DFT results

According to PBEsol ΔSCF on r2SCAN+rVV10 geometries, a Si atom (in Cl5Si2; bonded to 2 Cl and Si, and to Ge of the surface) of the adsorbed product of the step Ge-H* + Si2Cl6 → Ge-Si(SiCl3)Cl2* + HCl (SiCl3 = trichlorosilyl) on 2×1-reconstructed Ge(100) slab with both atoms of every dimer singly H-terminated (coverage 0.78 per nm²) (remark: not checked against measurements; the product may have lower forms) has a core-level Si 2p3/2 binding-energy shift (relative to Si bonded to 3 Cl and Si in gaseous Si2Cl6) of -2.90 eV.
According to r2SCAN ΔSCF on r2SCAN+rVV10 geometries, a Si atom (in C8H24GeO2SbSi2; bonded to 3 C and Sb; one of 2 alike) of the adsorbed product of the step O-Ge(OMe)3* + Sb(SiMe3)3 → O-Ge(OMe)2(Sb(SiMe3)2)* + SiMe3(OMe) (earlier: Ge(OMe)4 binds at O-H and loses OMe as MeOH) on α-cristobalite SiO2(101) slab with single (Q3) silanols at a coverage of 4.9 nm⁻² (coverage 0.61 per nm²) (remark: not checked against measurements; the product may have lower forms; less sure, as electrons probably drifted into a level that the hole pulls down) has a core-level Si 2p3/2 binding-energy shift (relative to Si bonded to 3 C and Sb in gaseous Sb(SiMe3)3) of 0.51 eV and a final-state (screening) part of the Si 2p3/2 shift (relative to Si bonded to 3 C and Sb in gaseous Sb(SiMe3)3) of -0.51 eV.